## wurtzite AlN, Si-Zr pair (SiAl–ZrAl), charge state +1, C1 symmetry
r2SCAN results
interatomic distance d_Si–N from the defect Si, averaged over 4 adjacent N atoms: 1.767 Å
total spin moment m_spin: 1 Bohr magnetons

## Mo(CO)6 on the fluorinated (111) surface of bixbyite Y2O3 carrying 3.1 bridging F atoms per nm², not dissociated, surface concentration 0.52E14 cm-2
r2SCAN+rVV10 results
remark: not checked against measurements; a bond of the surface opens
adsorption energy (negative if bound): -1.26 eV

## thermal ALD of PtSi on Si-terminated PtSi(011) (axes b < a < c) from Pt(PF3)4, then SiH4, doses: 10 Pa for 2 s then 100 Pa for 10 s, with 5 s purges
a mean-field microkinetic model on optB88-vdW//rev-vdW-DF2 (worse than guessing on published processes) results
remark: this model missed its lab check; growth from the precursor alone may be false; its growth probably isn't truly self-limited; saturation is unsure, as dense layers rebuild the surface; self-limited growth
net number of Pt atoms deposited per unit area per cycle at 200 °C: 1.1 atoms/nm²
net number of Si atoms deposited per unit area per cycle at 200 °C: 1.1 atoms/nm²

## a Ga vacancy near the interface of Al2SiO5 on GaN(0001), 6.1 Å into the GaN from interface 1, the Ga face, (0001), of GaN against Al2SiO5, at a site bonded to 4 N
HSE06 results
remark: one site in one model; the defect moves or rebonds away from this site
net spin polarization N↑ − N↓ in charge state +4: 1 Bohr magnetons
shortest N-N distance across the vacancy in charge state +4: 1.42 Å
largest atomic Hirshfeld spin population, on N, charge state +4: 0.42 Bohr magnetons

## scission of the Si-N bond of Si(NHSiH3)(NH2)2-NH2 (a Si3N4 model cluster) by H2PO4⁻ in aqueous solution, 3 added explicit waters, c(etchant) = 1 mol/L, along the associative path
PBE0-D3(BJ)/SMD//B3LYP-D4 results
remark: this method missed its lab check
G_rel of the reactant complex (RC) at 25 °C, with the infinitely separated reactants set to zero: 1.5 kJ/mol
free energy of the Si–O bond-forming transition state TS1 relative to the isolated reactants at 25 °C: 25.6 kJ/mol
Gibbs free energy of the intermediate (adduct) relative to the separated reactants at 25 °C: -23.0 kJ/mol
ΔG of TS2 vs. separated reactants (Si–N cleavage, 25 °C): -14.7 kJ/mol
ΔG of the product complex vs. separated reactants (25 °C): -60.8 kJ/mol

## InAlP2 (P-4m2) with Zn on 12.5% of the In sites (1.4×10²¹ cm⁻³), ordered alloy, periodic array of neutral dopants, at the undoped r2SCAN lattice, no spin-orbit coupling
TASK on r2SCAN geometries results
remark: the same calculation in HSE06 missed its lab check; the band edge that is followed isn't the host's outermost in this method
calculated dopant-induced band-gap change ΔE_g between host-derived band edges: -0.006 eV

## β-Si3N4 (0001) surface without adsorbates, C atom (bonded to F and 2 C, and to N of the surface) of intact adsorbed hexafluorobutadiene, adsorbed at an areal density of 0.67/nm²
PBEsol ΔSCF on r2SCAN+rVV10 geometries results
remark: its lab check passed, but had no case like this; the surface is metastable, as it has a lower form; at best metastable, as a reacted form is lower
C 1s core-level binding energy (CLBE, from the surface's pre-adsorption vacuum level, aligned to one measured peak): 294.76 eV

## Li-Si co-doped h-BN-like GaN (8.33% Li, 16.7% Si of cation sites), constrained to be planar, fully relaxed, single Ga36Si8Li4N48 SQS
r2SCAN results
remark: the same calculation in HSE06 missed its lab check
calculated band gap (counting any defect levels): 1.40 eV

## GaAs (F-43m), C on Ga's site at the Ga core of the Lomer edge dislocation, Burgers vector 1/2⟨110⟩, line along ⟨110⟩, glide plane (001), core structure: 5/7 ring, one defect per 16.0 Å of line
HSE06 on r2SCAN geometries results
remark: not checked against measurements; the crystal between the cell's cores is strongly sheared
ground-state charge of the core-segregated defect, Fermi level 47% of the gap above the valence band edge: 1 e
equilibrium charge state q in the bulk for E_F = E_VBM + 47% of E_g: 1 e
charge transition level ε(+1/0) in the bulk, relative to the VBM: 1.20 eV
charge transition level ε(0/-1) in the bulk, relative to the VBM: 1.21 eV

## Co2Si (Pnma), randomly placed Co vacancies, 3.1 per 100 lattice sites, or 5% of the Co sites, begun with parallel moments, atoms at rest, averaged over directions
LDA + Kubo-Greenwood on PBEsol geometries results
remark: may be somewhat high, as the method gives the perfect crystal a resistivity too; unreliable and perhaps mostly an artifact, as the method gives even the perfect crystal a sizable resistivity; the host has few or slow carriers, so it may be off severalfold; functionals differ widely on it; any ferromagnetism of this host is weak, and may not be real
spin-resolved residual resistivity for spin aligned with the starting magnetization: 210 micro-ohm cm
spin-resolved residual resistivity for spin opposite to the starting magnetization: 240 micro-ohm cm

## rutile SnO2 (P42/mnm), Zn on Sn's site, net spin 1 μB at charge -1 and 0 μB at charge -2
HSE06 results
remark: the carrier changes its orbital on the way; such barriers missed their lab check, and real ones can be far lower
classical electron-capture energy barrier from the crossing of the configuration-coordinate curves, initial charge -1: 0.02 eV
electron capture barrier from Marcus theory (initial charge state -1): 0.08 eV
Marcus barrier for hole capture in charge state -2: 0.01 eV

## vacuum-separated Hf0.5Zr0.5O2 (112) slab containing 8 cation planes and constructed from the tetragonal structure (space group P42/nmc), indices based on a 3.6 × 3.6 × 5.2 Å unit cell, layered Hf/Zr ordering, 1 adsorbed NH3 per face, 37 Å² surface cell
r2SCAN+rVV10 results
remark: not checked against measurements; it may have no barrier to the lower form; sensitive to the arrangement of H; only metastable
effective coordination number (ECoN) of cation layer 1 from the higher-vacuum-level surface: 5.7
effective coordination number (ECoN) of cation layer 2 from the higher-vacuum-level surface: 6.1
effective coordination number (ECoN) of cation layer 3 from the higher-vacuum-level surface: 7.1
effective coordination number (ECoN) of cation layer 4 from the higher-vacuum-level surface: 6.3
effective coordination number (ECoN) of cation layer 5 from the higher-vacuum-level surface: 6.5
effective coordination number (ECoN) of cation layer 6 from the higher-vacuum-level surface: 6.5

## (101)-oriented alpha-cristobalite SiO2 with a silanol number of 4.9 OH/nm2 (all single silanols), reaction O-SnCl3* + NH3 → O-SnCl2(NH2)* + HCl (co-reactant's ligand exchange; following O-H* + SnCl4 → O-SnCl3* + HCl; the grafted Sn is bonded to one O of the surface), 1.63 nm² supercell
HSE06-D3(BJ)//r2SCAN+rVV10 results
slab LUMO energy relative to vacuum after the reaction step (any gaseous product removed): -2.89 eV

## aqueous conversion of [Ce(C4H4O5)(H2O)6]⁺ (tricapped trigonal prismatic, doublet, ligand bound by 1 alcohol OH and 2 carboxyl O, protonated at coordinated alcohol O) to [Ce(C4H4O5)(H2O)6]⁺ (square antiprismatic, doublet, ligand bound by 2 carboxyl O, protonated at alcohol O), ligand, in any protonation state: L-malate
PBE0-D3(BJ)/SMD//B3LYP-D4 with no outer waters results
remark: not checked against measurements
ΔG° at 25 °C: 5.0 kJ/mol

## α-AlF3(01-12) with one extra AlF3 formula unit, reaction Al(dmae)* + 2 F* → AlF2(dmae)(g) (dmae = 2-dimethylaminoethoxide) at the added Al atom (originally bonded to 5 F), 1.92 nm² surface cell
RPBE//r2SCAN+rVV10 results
remark: not checked against measurements
etch product desorption energy: 1.20 eV

## a-GeS2, reaction S-S + NH3 → S-NH2 + H-S of one molecule with one S-S bond, mean of representative bonds, n = 3
r2SCAN+rVV10 results
remark: barely checked against measurements; a learned potential made the glass; probably about 0.2 eV too low, to judge by coupled cluster on molecules; many such bonds gave no path; at some sites it includes a lasting rearrangement of the glass
energy of the transition state with respect to the separated reactants (free molecule and glass): 1.80 eV

## a 2-atom In cluster on TiN(111), with a full layer of NH in the places of the next N, lowest form found, unreacted with the surface
RPBE results
remark: the same calculation in r2SCAN+rVV10 missed its lab check; an idealized termination
energy per atom to break the cluster up completely into isolated adatoms on the surface: -0.13 eV
adatom detachment energy (one atom, final state an isolated adatom): -0.26 eV
E_b/n relative to isolated gas-phase atoms (positive = bound): 1.04 eV

## amorphous In-Ga-Zn-O (In:Ga:Zn = 1:4:1), O atom (neighbours Ga at 1.83 Å (which has 4 O), Ga at 1.92 Å (4 O), Ga at 2.15 Å (5 O)), quenched, defect-free, sample ID 2, 1 eV broadening applied, energy calibrant: measured ZnO peak
r2SCAN with a full core hole results
remark: not checked against measurements; a learned potential made the glass
O K-edge σ_abs at peak 1 of 4: 1.08 Mb
cross section at the 2nd of 4 maxima in the O K-edge NEXAFS: 1.07 Mb
σ_abs at the 3rd of 4 O K-edge peaks: 0.64 Mb
cross section at the 4th of 4 maxima in the O K-edge XANES: 0.35 Mb

## Cl-substituted 2H-WS2 (P63/mmc, 2.08% of S replaced, N_Cl = 7.7×10²⁰ cm⁻³), bulk layered crystal, periodic neutral dopants, undoped r2SCAN+rVV10 lattice, site symmetry 3m, no SOC
r2SCAN on r2SCAN+rVV10 geometries results
remark: not checked against measurements; another form is close in energy, and other methods may prefer it
E_V(doped) − E_V(undoped) with the host cores aligned: -0.030 eV
band-unfolding weight of the VBM state: 99 %
Cl share of the VB edge: 0.2 %
ΔE_C on doping (host-core aligned): -0.082 eV
unfolded spectral weight of the conduction band minimum: 91 %
chlorine character of the conduction band edge: 1.8 %

## amorphous In-Ga-Zn oxide (In:Ga:Zn = 2:1:3), Ga atom (neighbours O at 1.81, 1.82, 1.83 and 2.00 Å; nearest metal In at 2.96 Å; 2.51 Å from the defect) at interstitial H (charge +1; as a hydroxyl; nearest metals Zn at 2.3 Å, Ga at 2.5 Å, Ga at 2.6 Å, In at 2.6 Å and In at 2.9 Å)
HSE06 ΔSCF on r2SCAN geometries results
remark: not checked against measurements; a learned potential made the glass; without the cell's charged background, about 0.2 eV higher per unit of positive charge
gallium 2p core-level binding energy minus its mean value in the film without defects: -0.17 eV

## Ti5Si3 (No. 193), substitutional Os impurity at the Ti site (OsTi), lowest-energy inequivalent site, rich limits bounded by the elemental phases or spontaneous vacancy formation, competing compounds not considered
optB86b-vdW on r2SCAN geometries results
remark: not checked against measurements
defect formation energy of dissolved Os, Ti-rich chemical potentials, bulk Os reference: 0.27 eV
defect formation energy of dissolved Os, Si-rich chemical potentials, bulk Os reference: -0.97 eV

## diamond cubic Si, Te-Zn pair (TeSi–ZnSi), most stable geometry for each charge state
DD-r2SCAN results
charge-state transition level (1+/0) referenced to the VBM: 0.02 eV
d(E_T − E_V)/dp, +1/0 level: -6 meV/GPa
pressure coefficient of E_C − ε(+1/0): -11 meV/GPa

## N on O's site near the interface of amorphous HfO2 on amorphous InGaZn4O7, 0.5 Å into the amorphous InGaZn4O7 from interface 1
HSE06 results
remark: one site in one model; shallow levels aren't counted; the defect moves or rebonds away from this site; a more oxidized form may be more stable; its depth differs with its charge
stable charge state q at E_F = E_V (amorphous InGaZn4O7): 5 e

## clean Ta-terminated θ-TaN(0001), ordered monolayer of the amine C8H19N (R-NH2 → RNH2*, R = octyl), 3.84 × 10¹⁴ molecules/cm², 2 per cell
r2SCAN+rVV10 on rev-vdW-DF2 geometries results
remark: not checked against measurements
Φ_bare: 5.24 eV